First-principles data

Within harmonic transition-state theory on optB88-vdW//rev-vdW-DF2, the reaction Al(CH3)ClI* → AlClI* + CH3* on Al-terminated Al3Ta(110) (remark: the same calculation in rev-vdW-DF2 missed its lab check on barriers; the saddle has no imaginary mode on a rigid slab) is found to have a log10(k_1/s⁻¹), forward step, T = 200 °C of 4.3, a log10(k_1/s⁻¹), forward step, T = 300 °C of 5.7, a log10(k_1/s⁻¹), forward step, T = 400 °C of 6.8, a log10 of the reverse rate coefficient in s⁻¹ per surface site at 300 °C, for unit coverages of the reacting species of 9.9 and a log10 of the reactive sticking coefficient at 300 °C of 0.0. the reaction CH3CO* → CH3C* + O* on Ni(111) was studied in harmonic transition-state theory on r²SCAN+rVV10//rev-vdW-DF2 (remark: the same calculation in rev-vdW-DF2 missed its lab check on barriers), where its log10(k_1/s⁻¹), forward step, T = 200 °C equals 3.8, its log10(k_1/s⁻¹), forward step, T = 300 °C equals 5.3, its log10(k_1/s⁻¹), forward step, T = 400 °C equals 6.4 and its log10 of the reverse rate coefficient in s⁻¹ per surface site at 300 °C, for unit coverages of the reacting species equals 0.9. Within harmonic transition-state theory on RPBE//rev-vdW-DF2, the decomposition of surface-bound CH3CHC(O)CHCHCHCH to surface-bound CH3CHC(O)CHCHCHC and hydrogen adatom on Rh(111) is found to have a log10(k_1/s⁻¹), forward step, T = 200 °C of 9.8, a log10(k_1/s⁻¹), forward step, T = 300 °C of 10.4, a log10(k_1/s⁻¹), forward step, T = 400 °C of 10.9 and a log10 of the reverse rate coefficient in s⁻¹ per surface site at 300 °C, for unit coverages of the reacting species of 8.6. the reaction WOF4* + SiH3* → WOF3* + SiH3F* on Si-terminated tetragonal WSi2(112) was studied in harmonic transition-state theory on optB88-vdW//rev-vdW-DF2 (remark: the same calculation in rev-vdW-DF2 missed its lab check on barriers; the path may rise further; only an estimate, as no saddle converged), where its common logarithm of the rate constant of the forward reaction in s⁻¹ per site, at 200 °C and unit coverages equals 7.7, its common logarithm of the rate constant of the forward reaction in s⁻¹ per site, at 300 °C and unit coverages equals 8.2, its common logarithm of the rate constant of the forward reaction in s⁻¹ per site, at 400 °C and unit coverages equals 8.6 and its log10 of the reverse rate coefficient in s⁻¹ per surface site at 300 °C, for unit coverages of the reacting species equals -1.1. the surface dissociation step CH2C(N)N* + * → CH2CN* + N* on Ni/Si-terminated NiSi(111) was studied in harmonic transition-state theory on optB88-vdW//rev-vdW-DF2 (remark: the same calculation in rev-vdW-DF2 missed its lab check on barriers), where its log10(k_1/s⁻¹), forward step, T = 200 °C equals 0.0, its log10(k_1/s⁻¹), forward step, T = 300 °C equals 2.4, its log10(k_1/s⁻¹), forward step, T = 400 °C equals 4.2 and its log10 of the reverse rate coefficient in s⁻¹ per surface site at 300 °C, for unit coverages of the reacting species equals 1.6. CH3CH(CH3)NCCHNC(CH3)CH3(a) → CH3CH(CH3)NCCH(a) + CH3C(CH3)N(a), CoSi(100), Co/Si termination was studied in harmonic transition-state theory on optB88-vdW//rev-vdW-DF2 (remark: the same calculation in rev-vdW-DF2 missed its lab check on barriers; the barrier may be too low, as DFT didn't follow the whole path), where its log10(k_1/s⁻¹), forward step, T = 200 °C equals -1.1, its log10(k_1/s⁻¹), forward step, T = 300 °C equals 1.4, its log10(k_1/s⁻¹), forward step, T = 400 °C equals 3.2, its log10 of the reverse rate coefficient in s⁻¹ per surface site at 300 °C, for unit coverages of the reacting species equals -2.6 and its log10 of the reactive sticking coefficient at 300 °C equals 0.0. Within harmonic transition-state theory on rev-vdW-DF2, the reaction MoH(Cp)* → MoH* + (Cp)* on Si-terminated Mo3Si(110) (remark: this method missed its lab check on barriers) is found to have a log10(k_1/s⁻¹), forward step, T = 200 °C of -11.2, a log10(k_1/s⁻¹), forward step, T = 300 °C of -6.9, a log10(k_1/s⁻¹), forward step, T = 400 °C of -3.9 and a log10 of the reverse rate coefficient in s⁻¹ per surface site at 300 °C, for unit coverages of the reacting species of 9.7. the reaction cyclo[CH(O)CH2CHCHCHCH]* + O* → cyclo[CCH2CH(O)CHCHCH]* + OH* on Mo(110) was studied in harmonic transition-state theory on optB88-vdW//rev-vdW-DF2 (remark: the same calculation in rev-vdW-DF2 missed its lab check on barriers), where its common logarithm of the rate constant of the forward reaction in s⁻¹ per site, at 200 °C and unit coverages equals -2.6, its common logarithm of the rate constant of the forward reaction in s⁻¹ per site, at 300 °C and unit coverages equals 0.2, its common logarithm of the rate constant of the forward reaction in s⁻¹ per site, at 400 °C and unit coverages equals 2.1 and its log10 of the reverse rate coefficient in s⁻¹ per surface site at 300 °C, for unit coverages of the reacting species equals 6.8. the reaction cyclo[CCH2CHCHCHCHCHCH]* → cyclo[CCHCHCHCHCHCHCH]* + H* on Al-terminated θ-CuAl2(001) was studied in harmonic transition-state theory on rev-vdW-DF2 (remark: this method missed its lab check on barriers), where its log10(k_1/s⁻¹), forward step, T = 200 °C equals 3.1, its log10(k_1/s⁻¹), forward step, T = 300 °C equals 5.0, its log10(k_1/s⁻¹), forward step, T = 400 °C equals 6.3 and its log10 of the reverse rate coefficient in s⁻¹ per surface site at 300 °C, for unit coverages of the reacting species equals 6.4. *SiHF2 → *SiF2 + *H on CoSi2(111) (Si-terminated) was studied in harmonic transition-state theory on rev-vdW-DF2 (remark: this method missed its lab check on barriers), where its log10(k_1/s⁻¹), forward step, T = 200 °C equals 9.2, its log10(k_1/s⁻¹), forward step, T = 300 °C equals 9.7, its log10(k_1/s⁻¹), forward step, T = 400 °C equals 10.1 and its log10 of the reverse rate coefficient in s⁻¹ per surface site at 300 °C, for unit coverages of the reacting species equals 8.4. the reaction Ni(CO)4* → Ni(CO)3* + CO* on Al/Ni-terminated NiAl(110) precovered with 12.8 Al per nm² (0.94 nm² cell) was studied in harmonic transition-state theory on RPBE//rev-vdW-DF2 (remark: the surface itself rearranges; an adsorbed state may be short-lived; the saddle has no imaginary mode on a rigid slab; may be too fast, as any rise to the separated fragments isn't counted; the reactant is unbound in this method, so this means little), where its log10(k_1/s⁻¹), forward step, T = 200 °C equals 0.0, its log10(k_1/s⁻¹), forward step, T = 300 °C equals 1.9 and its log10(k_1/s⁻¹), forward step, T = 400 °C equals 3.2. Within harmonic transition-state theory on RPBE//rev-vdW-DF2, the SiH2Cl2* → SiHCl2* + H* step on the Si-terminated IrSi(011) slab (axes b < a < c) (remark: the reactant is unbound in this method, so this means little) is found to have a log10(k_1/s⁻¹), forward step, T = 200 °C of 10.9, a log10(k_1/s⁻¹), forward step, T = 300 °C of 11.1 and a log10(k_1/s⁻¹), forward step, T = 400 °C of 11.3.